DFT results

crystal; system; theory; remark; result
hcp-Ru Σ7 (0001) twist GB with Ti at the boundary; substituting for Ru, 0.75 solute atoms per nm²; r²SCAN + Landauer transport; "this method missed its lab check on pure metals' clean boundaries; may not be converged"; "Δγ_GB (specific resistance change from the clean GB) 0.017 fΩ m²; resistance-area product 0.644 fΩ m²; R̄ 52.1 %; Landauer conductance per unit cross-sectional area 0.8082 ×10¹⁵ S/m²"
asymmetric high-angle Σ27 GB in fcc Cu (35.4°) with (1 -4 1) and (-11 -4 5) terminating planes and interstitial O; site ranked 65 of 91 from the most stable by a learned potential, 1.23 solute atoms per nm²; PBEsol + Landauer transport; the same calculation in r2SCAN missed its lab check on pure metals' clean boundaries; "Δγ_GB (specific resistance change from the clean GB) 0.14 fΩ m²; resistance-area product 0.308 fΩ m²; R̄ 25.9 %; Landauer conductance per unit cross-sectional area 0.8402 ×10¹⁵ S/m²"
C at the Σ13 (510)[001] symmetric tilt grain boundary in bcc Mo; interstitial, 1.32 solute atoms per nm²; LAK + Landauer transport; "the same calculation in r2SCAN missed its lab check on pure metals' clean boundaries; may not be converged"; "Δγ_GB (specific resistance change from the clean GB) -0.013 fΩ m²; resistance-area product 0.612 fΩ m²; R̄ 42.2 %; Landauer conductance per unit cross-sectional area 0.6893 ×10¹⁵ S/m²"
P at the Σ3 (112)[1-10] symmetric tilt grain boundary in fcc Rh; interstitial, 2.83 solute atoms per nm²; LAK + Landauer transport; "the same calculation in r2SCAN missed its lab check on pure metals' clean boundaries; may not be converged"; "Δγ_GB (specific resistance change from the clean GB) -0.002 fΩ m²; resistance-area product 0.346 fΩ m²; R̄ 44.6 %; Landauer conductance per unit cross-sectional area 1.290 ×10¹⁵ S/m²"
C occupying an interstitial site at an asymmetric Σ = 75 grain boundary (52.2°, boundary planes (3 -4 0) and (2 -11 10)) in CsCl-type RuAl; site ranked 89 of 125 from the most stable by a learned potential, 0.75 solute atoms per nm²; PBEsol + Landauer transport; the same calculation in r2SCAN missed its lab check on pure metals' clean boundaries; "Δγ_GB (specific resistance change from the clean GB) 0.116 fΩ m²; resistance-area product 1.40 fΩ m²; electron reflection coefficient R (mean), (3 -4 0) side incidence 65.5 %; electron reflection coefficient R (mean), (2 -11 10) side incidence 65.6 %; Landauer conductance per unit cross-sectional area 0.4698 ×10¹⁵ S/m²"